Q: What does HSE06-D3(BJ)//r2SCAN+rVV10 give for the reaction SiH4(g) + H* → SiH3* + H2(g) (exchange with a surface group; the molecule's Si atom gives one of its own H atoms to the leaving group, and takes the surface's) at a surface Si atom that is rebonded to a step on stepped H-covered Si(001)-(2×1) with SB steps of the rebonded type (4.73 nm² surface cell) (remark: not checked against measurements)?
A: The adsorption energy prior to reaction, negative for binding is -0.28 eV, the overall reaction energy, from separated reactants to separated products is -0.27 eV, the ΔE_rxn from the separated reactants to the adsorbed products, prior to desorption is -0.34 eV and the desorption energy of the gaseous product is 0.07 eV.

Task: estimate the RPBE//r2SCAN+rVV10 result for the etch step (*O)2Si(OH)2 + HF(g) → (*O)2SiF(OH) + H2O(g) (HF replacing OH) on amorphous SiO2 (4.1 OH/nm²) (Si site with initial Si–O bond lengths of 1.60, 1.63, 1.64 and 1.64 Å, cell area 1.45 nm²) (remark: not checked against measurements; one patch of a glass that a learned potential made; one site of one small amorphous model; the surface is metastable, as it has a lower form).
Answer: pre-reaction adsorption energy, negative for a bound state -0.35 eV, net reaction energy including product desorption, relative to the separated reactants -0.26 eV, minimum ΔE_rxn over the sites sampled (separated reactants → separated products) -0.41 eV, ΔE_rxn (separated reactants → adsorbed products, before desorption) 0.21 eV and product desorption energy -0.47 eV